[r2SCAN] Mn2RuSi in F-43m: Fermi-level DOS projected onto Mn 3d orbitals (per eV per Mn atom) = 0.65, Fermi-level DOS projected onto Ru 4d orbitals (per eV per Ru atom) = 0.54, Fermi-level DOS projected onto Si 3p orbitals (per eV per Si atom) = 0.24
[r2SCAN+rVV10] CaLa2Te3 in Immm: imaginary dielectric function ε_2 (interband only) at 0.5 eV = 30, imaginary dielectric function ε_2 (interband only) at 0.75 eV = 8.8, imaginary dielectric function ε_2 (interband only) at 1 eV = 2.9, imaginary dielectric function ε_2 (interband only) at 1.25 eV = 2.1, imaginary dielectric function ε_2 (interband only) at 1.5 eV = 2.3, imaginary dielectric function ε_2 (interband only) at 2 eV = 3.0
[r2SCAN] ErCo3B2 in P6/mmm: shear modulus G = 143 GPa, Young's modulus of elasticity = 351 GPa, Poisson's ratio = 0.23, mass density = 9.59 g/cm³, K = 216 GPa, universal anisotropy = 0.09
[r2SCAN] Hf5N2 in C2/c: shear modulus G = 88.0 GPa, Young's modulus of elasticity = 226 GPa, Poisson's ratio = 0.28, mass density = 13.3 g/cm³, K = 174 GPa, universal anisotropy = 0.64